Simulation summary

* film of Nb (110) on quartz-structured SiO<sub>2</sub> (0001): r²SCAN+rVV10 spacing 3.37 Å
* InAuPtPd (No. 47), Au-197 Moessbauer spectrometry: r2SCAN quadrupole splitting (Au) -1.70 mm/s, field gradient Vzz (Au) -15.5 ×10²¹ V/m², field gradient's asymmetry (Au) 0.46
* La<sub>4</sub>SbP<sub>2</sub> (No. 63): r²SCAN+rVV10 states at Fermi level 0.63 per eV per atom, unenhanced Sommerfeld coefficient 10.29 mJ/(mol K²)
* Sc2CrAl3 (P63/mmc): r²SCAN with spin–orbit coupling magnetic anisotropy constant 0.050 MJ/m³, magnetic anisotropy energy 0.033 meV per magnetic atom, magnetic anisotropy field 0.36 T, magnetic hardness parameter 0.72, bound on the energy product 24 kJ/m³
* C<sub>10</sub>H<sub>16</sub>Br<sub>3</sub>HgN (No. 2): r²SCAN+rVV10 quadrupole coupling size (Hg) 284 MHz, highest NQR line (Hg) 150 MHz
* low-cristobalite GaPO<sub>4</sub>, at 300 K: r2SCAN lattice thermal conductivity (a) 5.2 W/(m K), lattice thermal conductivity (b) 4.9 W/(m K), lattice thermal conductivity (c) 7.9 W/(m K)
* Fe<sub>2</sub>NaBr<sub>8</sub> (No. 2): r²SCAN+U+rVV10 hole mass (at 10° from [110]) 1.9 m_e, hole mass (at 12° from the normal to the ab plane) 6.3 m_e, hole mass (at 7° from [1−10]) 42 m_e
* TiCe<sub>3</sub>K<sub>3</sub>S<sub>8</sub> (No. 166): HSE06 computed least direct gap 2.11 eV
* TiGeO<sub>4</sub> (No. 65), substitutional Cl on the O site (ClO), site 4h at 0.2 0 0.5: r²SCAN with HSE06 band edges (remark: further charges may be stable) zero phonon line (hole capture at charge 0) 2.75 eV, relaxation energy (hole capture at charge 0) 0.70 eV, mean phonon energy (hole capture at charge 0) 75 meV, lower bound on the Huang Rhys factor (hole capture at charge 0) 9.3, classical barrier to nonradiative capture (hole capture at charge 0) 1.51 eV, emission peak if radiative (hole capture at charge 0) 2.05 eV
* nalipoite (Li<sub>2</sub>NaPO<sub>4</sub>), holes in the valence band: HSE06 with spin–orbit coupling (remark: The holes are so heavy that they may hop rather than move in bands, which the calculation assumes) highest power factor over relaxation time (600 K) 18 ×10¹⁰ W/(m K² s), highest power factor over relaxation time (900 K) 17 ×10¹⁰ W/(m K² s)
* NiUSi (No. 62): r2SCAN largest spin moment within a sphere 2.01 μB
* La3Ir2Ge3 (Cmcm), 193Ir Mössbauer spectrum: r2SCAN quadrupole splitting (Ir) 3.25 mm/s, field gradient Vzz (Ir) 21.1 ×10²¹ V/m², field gradient's asymmetry (Ir) 0.01
* AuRh<sub>2</sub>Hf (No. 123): r2SCAN field gradient Vzz (Au) -7.97 ×10²¹ V/m², field gradient's asymmetry (Au) 0.00, quadrupole coupling size (Au) 105 MHz, highest NQR line (Au) 52.7 MHz
* Bi<sub>2</sub>BaO<sub>6</sub> (No. 162), interstitial Ba (Ba<sub>i</sub>), in equilibrium with the phases into which the crystal would decompose: r²SCAN with HSE06 band edges (remark: further charges may be stable) formation energy with Fermi level in mid gap 0.42 eV
* Sn<sub>2</sub>PtLa (No. 71): r2SCAN field gradient Vzz (Pt) 8.61 ×10²¹ V/m², field gradient's asymmetry (Pt) 0.74
* InIr<sub>2</sub>RhB (No. 123), Ir-193 Moessbauer spectrometry: r2SCAN quadrupole splitting (Ir) -2.82 mm/s, field gradient Vzz (Ir) -18.2 ×10²¹ V/m², field gradient's asymmetry (Ir) 0.18